PBEsol gives SrMgNiGa in R3m a lowest optical phonon at the zone centre (negative if imaginary) of 87.89 cm⁻¹. PBEsol gives Ag8Cu in P-1 a lowest optical phonon at the zone centre (negative if imaginary) of 73.50 cm⁻¹. PET-OMat-S (machine-learned potential) predicts that NbW4 in C2/m has a lowest optical phonon at the zone centre (negative if imaginary) of 127.6 cm⁻¹. SevenNet-0 (machine-learned potential) predicts that Al3Co2Zn in P4/mmm (remark: doubtful: it relaxed to a cell whose proportions differ from the given one's by over 8%) has a lowest optical phonon at the zone centre (negative if imaginary) of 45.92 cm⁻¹. PBEsol gives CoIn2NiSb2 in R3m a lowest optical phonon at the zone centre (negative if imaginary) of 75.94 cm⁻¹. PBEsol gives Au3Ti2 in P4/nmm a lowest optical phonon at the zone centre (negative if imaginary) of 50.99 cm⁻¹. r2SCAN predicts that Co4IrPt in P-3m1 has a lowest optical phonon at the zone centre (negative if imaginary) of 50.30 cm⁻¹. PET-OMat-S+D3(BJ) (machine-learned potential) gives Br2SeSr2 in R-3m a lowest optical phonon at the zone centre (negative if imaginary) of 57.08 cm⁻¹. EAM (force field) gives AuFePt2 in P4/mmm (remark: doubtful: it relaxed to a cell whose proportions differ from the given one's by over 8%) a lowest optical phonon at the zone centre (negative if imaginary) of 75.37 cm⁻¹. PBEsol predicts that Zr4AlC2Sb in P-6m2 has a lowest optical phonon at the zone centre (negative if imaginary) of 72.14 cm⁻¹. PET-OMat-S (machine-learned potential) predicts that BeGeSb2 in I-42d has a lowest optical phonon at the zone centre (negative if imaginary) of 69.23 cm⁻¹. PBEsol gives FeNiCu2 in P4mm a lowest optical phonon at the zone centre (negative if imaginary) of 142.2 cm⁻¹. PBEsol predicts that AlV3W2 in P4/mmm has a lowest optical phonon at the zone centre (negative if imaginary) of 106.5 cm⁻¹. PET-MAD-S 1.6 (machine-learned potential) gives Ag3Al2Cu2 in R3m a lowest optical phonon at the zone centre (negative if imaginary) of 41.01 cm⁻¹. PET-OMat-S (machine-learned potential) predicts that GaPt4Zn3 in I4/mmm has a lowest optical phonon at the zone centre (negative if imaginary) of 61.60 cm⁻¹. PET-MAD-S 1.6 (machine-learned potential) predicts that Au6ScZr2 in C2/m has a lowest optical phonon at the zone centre (negative if imaginary) of 32.43 cm⁻¹. PBEsol gives MgRuIrSn in F-43m a lowest optical phonon at the zone centre (negative if imaginary) of 149.8 cm⁻¹. PBEsol predicts that AlCuZn2 in Pmmn has a lowest optical phonon at the zone centre (negative if imaginary) of 74.28 cm⁻¹. PBEsol predicts that AgGaSc in P-62m has a lowest optical phonon at the zone centre (negative if imaginary) of 87.57 cm⁻¹. PBEsol predicts that AgPt8 in P-31m has a lowest optical phonon at the zone centre (negative if imaginary) of 71.09 cm⁻¹. PBEsol gives BeHgS2 in R3m a lowest optical phonon at the zone centre (negative if imaginary) of 57.86 cm⁻¹. rVV10 predicts that S5Ti in Cmcm has a lowest optical phonon at the zone centre (negative if imaginary) of -189.4 cm⁻¹. rVV10 predicts that S6Se4Sn5 in C2/m has a lowest optical phonon at the zone centre (negative if imaginary) of 34.37 cm⁻¹. PBEsol predicts that CaCoRuSi2 in I-4m2 has a lowest optical phonon at the zone centre (negative if imaginary) of 189.3 cm⁻¹. PBEsol predicts that AsFr3 in P63/mmc has a lowest optical phonon at the zone centre (negative if imaginary) of 21.84 cm⁻¹. PET-OMat-S (machine-learned potential) gives Ba2Br2CN2 in C2/m a lowest optical phonon at the zone centre (negative if imaginary) of 58.18 cm⁻¹. PBEsol gives BaLi2SiTe4 in I-42m a lowest optical phonon at the zone centre (negative if imaginary) of 42.05 cm⁻¹. PBEsol gives HfPd2Si2 in I4/mmm a lowest optical phonon at the zone centre (negative if imaginary) of 52.23 cm⁻¹. PET-OMAD-S (machine-learned potential) gives Y3PtAl3Si2 in P-62m a lowest optical phonon at the zone centre (negative if imaginary) of 105.6 cm⁻¹. PET-OMat-S (machine-learned potential) gives Al2CoSi2 in C2/m a lowest optical phonon at the zone centre (negative if imaginary) of 98.56 cm⁻¹. PBEsol predicts that Ge2PdSrZn in I-4m2 has a lowest optical phonon at the zone centre (negative if imaginary) of 45.57 cm⁻¹. Stillinger-Weber (force field) predicts that Cd4HgSTe4 in R3m has a lowest optical phonon at the zone centre (negative if imaginary) of 29.07 cm⁻¹.